Simulation summary

Formula & Symmetry & Case & Method & Remark & Result \\
\hline
the transition state for diffusion of C into the Si-terminated C49-TiSi2(021) surface & - & axes a < c < b, 1.2 C atoms/nm², between its most stable site up to 2.37 Å deep and that 2.37 to 4.73 Å deep & rev-vdW-DF2 & the real surface would probably be partly covered by its own adatoms & maximum displacement of the host atoms 0.48 angstrom; host deformation energy 1.06 eV \\
gaseous InMe(OtBu) & - & name: (tert-butoxo)(methyl)indium & G0W0@ωB97X-D3(BJ)//ωB97X-D3(BJ) & not checked against measurements & E$_B$ of occupied level 7 (numbered from the HOMO, degenerate levels grouped) 12.1 eV; E$_B$ of occupied level 8 (numbered from the HOMO, degenerate levels grouped) 12.9 eV; E$_B$ of occupied level 9 (numbered from the HOMO, degenerate levels grouped) 13.0 eV; E$_B$ of occupied level 10 (numbered from the HOMO, degenerate levels grouped) 13.8 eV; E$_B$ of occupied level 11 (numbered from the HOMO, degenerate levels grouped) 14.0 eV; E$_B$ of occupied level 12 (numbered from the HOMO, degenerate levels grouped) 15.1 eV \\
amorphous In-Ga-Zn oxide (In:Ga:Zn = 4:1:1) & - & In atom (bonded to 5 O and 1 H; to 6 O without the defect; 1.84 Å from the defect) at an O vacancy with one H 4.2 Å away (charge -1; as H on metal; the missing O was bonded to 1 In and 2 Ga; the metals nearest to the vacant site are Zn at 1.7 Å, In at 1.8 Å, In at 2.3 Å, In at 2.4 Å and Ga at 3.5 Å) & DFT (r2SCAN) & not checked against measurements; a learned potential made the glass; metals trap two of the electrons, and in HSE06 such forms are almost never as stable as charge +1; without the cell's charged background, about 0.2 eV higher per unit of positive charge; with the core hole its sign may differ & initial-state In 1s core-level binding energy shift relative to the In average in the defect-free film 0.14 eV; In 1s BE shift (initial state only, same atom, defective minus pristine) -0.04 eV \\
Si(100)-(2×1), with one NH2 and one H on each dimer, and every NH2 on the same side of the row & - & band of the Si-N stretch of NH2 bonded to Si (3 modes per cell) at the reacting site after the step N-H* + MoO2Cl2 → N-MoO2Cl* + HCl, 1.2 nm² cell & r2SCAN+rVV10 & the product may have lower forms & harmonic frequency ω of the band's lowest-frequency mode 782 cm-1; position of the band's highest-lying mode in the harmonic approximation 824 cm-1 \\
Bi at the Σ5 symmetric tilt grain boundary with [001] tilt axis and (310) GB plane in bcc Mo & - & lowest-energy site, one solute atom per 0.78 nm² & DFT (r2SCAN) & - & r$_{min}$(Bi–Mo) measured from the solute 2.72 angstrom; Bader charge of solute Bi -0.34 e; Voronoi cell volume of the Bi solute 19.0 Å3 \\
pristine Rh(111) & - & ordered monolayer of the phosphonic acid C12H27O3P (R-PO(OH)2 → RPO3* + H2, R = dodecyl), grafting density 4.02 molecules/nm², 1 per simulation cell & rev-vdW-DF2 & not checked against measurements & energy of reaction per attached molecule starting from the unfunctionalised substrate and the gas (negative if downhill) -1.76 eV; area-normalised energy of reaction between the uncoated substrate and the vapour (negative when exothermic) -7.1 eV/nm²; WF of the uncoated surface 5.47 eV \\
near-interfacial F_i defect in an a-HfO$_2$/a-InGaZn$_4$O$_7$ stack & - & 3.3 Å into the amorphous InGaZn4O7 from interface 1, bonded to 1 In + 1 Zn at charge -1, Fermi level at the VBM of amorphous InGaZn4O7, against F2 molecules & hybrid DFT (HSE06) & one site in one model; includes a wider rearrangement of the stack; not converged with the cell's size; not checked against measurements & formation energy of the defect with charge q = -1 -0.08 eV \\
beta-Ga2O3 & C2/m & Ca on Ga's site next to Ge on Ga's site, charge 0, on the Ga site with 6 O at 1.94 to 2.07 Å and the Ga site with 4 O at 1.84 to 1.87 Å, atom: O with 1 Ge at 1.73 Å, 1 Ga at 1.84 Å and 1 Ca at 2.21 Å, 1.7 Å from the defect & PBEsol ΔSCF on r2SCAN geometries & such values missed their lab check & O 1s core-level shift relative to the same site in the perfect crystal 0.26 eV; O 1s core-level shift with respect to the site-averaged pristine bulk value 0.37 eV \\
Ti2AlN & P63/mmc & Ir on N's site & PBEsol on r2SCAN geometries & not checked against measurements & heat of solution of iridium (references: bulk Ir, N$_2$) 7.86 eV \\
amorphous In-Zn-O with In:Zn = 1:2 & - & Zn atom (bonded to 5 O; 3.60 Å from the defect) at interstitial H (charge -1; as H on metal; nearest metals Zn at 1.6 Å, In at 2.2 Å, Zn at 2.4 Å, Zn at 3.1 Å and In at 3.3 Å) & DFT (r2SCAN) & not checked against measurements; a learned potential made the glass; usually not the lowest form at this charge; without the cell's charged background, about 0.2 eV higher per unit of positive charge; with the core hole its sign may differ & initial-state Zn 1s core-level binding energy shift relative to the Zn average in the defect-free film -0.16 eV; Zn 1s BE shift (initial state only, same atom, defective minus pristine) -0.09 eV \\
transition state of the gas-phase reaction MoCp2 + C6H5OH → MoH(OC6H5)Cp2 & - & triplet path; second reactant: a molecular model of a phenolic hydroxyl; surface modeled: an oxidised carbon mask, or a resist & ωB97X-D3(BJ) & - & distance between the H and O atoms of the bond being broken 1.63 angstrom; Mayer bond order of the breaking H–O bond 0.15; Mo-H distance (forming bond) 1.69 angstrom; MBO(Mo···H) for the bond being formed 0.67; Mo-O distance (forming bond) 2.78 angstrom; MBO(Mo···O) for the bond being formed 0.22 \\
α-cristobalite SiO2(101) with 4.9 single silanols per nm² & - & surface O atom (bonded to Si, and to Sb of the adsorbate; 0.3 Å below the adsorbate-free surface's top heavy atom) beside the adsorbed product of the step O-Sb(NMe2)2* + H → O-Sb(NMe2)* + HNMe2 (earlier: Sb(NMe2)3 binds at O-H and loses NMe2 as HNMe2), coverage 0.61 per nm² & HSE06 ΔSCF on r2SCAN+rVV10 geometries & its lab check passed, but had no case like this; the product may have lower forms; less sure, as electrons probably drifted into a level that the hole pulls down & O 1s BE (vs. E$_{vac}$ of the adsorbate-free surface, one-point calibration to experiment) 536.72 eV; O 1s core-level shift with respect to the substrate line -1.23 eV \\
SiMe3(NMe2) adsorbed on chlorinated α-Al2O3(0001), with 5.1 terminal Cl and 5.1 bridging OH per nm² & - & adsorbed as the whole molecule, 0.73 per square nanometre & ωB97M-V//r2SCAN+rVV10 & not checked against measurements & energy of adsorption, negative when adsorption is favorable -0.37 eV \\
Si dangling bond (backed by two Si and one O) with added OH near the interface of SiO2 on Si0.75Ge0.25(001) strained to Si & - & 0.8 Å deep in Si$_{0.75}$Ge$_{0.25}$, measured from interface 2 & hybrid DFT (HSE06) & one site in one model; the site was built around H, so may be tight; a lower structure may be missing; not checked against measurements & ΔE$_{rxn}$ for passivation against O$_2$ and H$_2$ molecules at a mid-gap E$_F$ of Si$_{0.75}$Ge$_{0.25}$ (negative exothermic) -4.00 eV; reaction energy of passivation by H$_2$O with 1/2 H$_2$ released (negative if exothermic), E$_F$ at mid-gap of Si$_{0.75}$Ge$_{0.25}$ -1.38 eV \\
Ge dangling bond (backed by two O and one Ge) with P in place of the Ge near the interface of GeO2 on Ge(001) (model 2) & - & 1.2 Å deep in a-GeO$_2$, measured from interface 1 & hybrid DFT (HSE06) & one site in one model; not checked against measurements & passivation reaction energy (negative if exothermic) exchanging atoms with black P and Ge (Fermi level at mid-gap of Ge) -0.92 eV \\
2H-AlN & - & nickel interstitial defect, q = +1, S = 1/2, no electron-phonon scattering, defect density 1e20 cm⁻³, orientational average & HSE06 (partly with r2SCAN force constants) + T-matrix and Boltzmann transport & the same calculation in r2SCAN missed its lab check on dopants that give free carriers; the defect's scattering is probably a little low; leaves out scattering by the defect's spin or reorientation & κ$_L$ (300 K, boundary MFP 20 nm) 27.1 W m⁻¹ K⁻¹; κ$_L$ (300 K, boundary MFP 100 nm) 52.3 W m⁻¹ K⁻¹; κ$_L$ (300 K, boundary MFP 1000 nm) 77.1 W m⁻¹ K⁻¹ \\
m-HfO$_2$ & - & zirconium substituting for hafnium neighboring a copper interstitial defect, charge +2, spin 1/2, about C1 symmetry, nucleus: Hf with 7 O at 2.04 to 2.23 Å and 1 Cu at 2.55 Å, 2.55 Å from the atom with the most spin, the higher in isotropic coupling's size of 2 such & hybrid DFT (HSE06) & - & net unpaired spin inside the atomic Voronoi polyhedron -0.005 electrons; atomic d spin population ρ$_d$ (PAW sphere) -0.004 electrons \\
melt-quenched amorphous InGaZnO$_4$ (quench rate 3 K/ps) & - & random atom, free of defects & LAK ΔSCF on r2SCAN geometries & not checked against measurements; a learned potential made the glass & highest Zn 2p core-level shift among 16 sites, relative to the mean Zn 2p binding energy of the defect-free film 0.39 eV; 1σ width of the Zn 2p core-level shift (CLS) distribution for 16 sites 0.30 eV; Zn 2p core-level shift (CLS) averaged over the 12 sites with 4 O as bonded neighbours and referenced to the mean Zn binding energy in the defect-free film 0.08 eV \\
wurtzite ZnO & P6$_3$mc, No. 186 & palladium substituting for zinc, ground-state configuration in each charge state & HSEsol & not checked against measurements & minimum principal component of the elastic dipole tensor, charge state -1, Fermi level at the valence band maximum (positive for expansion) 3.1 eV; elastic dipole tensor, middle principal component, q = -1, E$_F$ at VBM, positive if the defect expands the lattice 4.2 eV; largest elastic dipole eigenvalue at charge -1, Fermi energy at the valence-band maximum (positive if the lattice expands) 7.7 eV \\
ZrB$_2$ (zirconium boride) & P6/mmm, No. 191 & rhenium diffusion via vacancies, substitutional on the Zr site, paired with V_Zr & PBEsol on r2SCAN geometries & not checked against measurements; activation energies built on it missed their lab check & migration barrier within the (001) plane 6.23 eV; E$_m$ (3D), upper bound 8.61 eV; maximum saddle-point energy of the dopant-moving jumps, with the lowest dopant–vacancy pair as zero 6.23 eV \\
HF$_2$⁻-induced splitting of HfF$_3$-OHf(OH)$_3$ (HfO$_2$ model cluster) at its Hf–O bond under aqueous conditions & - & +3 explicit H₂O, c(etchant) = 1 mol/L, metal first coordinates the entering group, alternative to the most favorable path found & r2SCAN-D4/SMD//B3LYP-D4 & this method missed its lab check; the metal has fewer neighbors than in many solids, so may react far more easily than its film; the metal may hold too few waters; ωB97M-V's barriers on metals are below measured ones; forms with a further bridge, which can be much lower, were left out & ΔG‡(25 °C, largest rise from reactants or any earlier minimum) 54.0 kJ mol⁻¹ \\
bare Si0.5Ge0.5(100), with buckled dimers (p(2×2)) & - & etch step (*GeI)(*Si)2SiI → (*Si)2SiI2 + *Ge (I moving from its neighbour; once the site has reacted with 1 I2), 1.22 nm² cell & HSE06-D3(BJ)//r2SCAN+rVV10 & not checked against measurements; one random arrangement of the alloy; other bonds change too & reaction energy (to the product, at the best site found) 2.82 eV \\
N dangling bond (backed by three Si) near the interface of Si3N4 on Si(111) & - & 5.2 Å into the amorphous Si3N4 from interface 1, total charge 0, reaction: N-H + H′2 → N-H′ + HH′ & RPBE & one path at one site in one model; not checked against measurements & reactant-state energy measured from the neutral passivated site and a gas-phase H$_2$ molecule at infinite separation 0.99 eV; transition-state energy relative to the isolated neutral passivated site and gas-phase H$_2$ 2.45 eV; product-state energy referenced to the isolated neutral passivated defect and gaseous H$_2$ 0.99 eV \\
an O vacancy with added 2 H near the interface of amorphous Al2O3 on monolayer WSe2 & - & 1.7 Å into the amorphous Al2O3 from interface 1 & HISS & one site in one model; shallow levels aren't counted; includes a wider rearrangement of the stack & lowest-energy charge state when the Fermi level lies at the monolayer WSe$_2$ valence-band edge 2 e; q$_{stable}$ (E$_F$ = E$_{CBM}$ of monolayer WSe$_2$) 0.00 e \\